Calculated properties

formula, symmetry, observed, theory, heat of formation [eV atom⁻¹]
Nb3Zn3N, Fd-3m, -, r²SCAN, -0.61
O5 V3, "P2/c, No. 13", formation enthalpy = -1942.7 kJ/mol (298 K), r²SCAN+U, -2.52
B1 O6 Sc3, "Cmc21, No. 36", -, HSE, -3.40
Bi3 Se1 Te2, "P-3m1, No. 164", -, r²SCAN, -0.28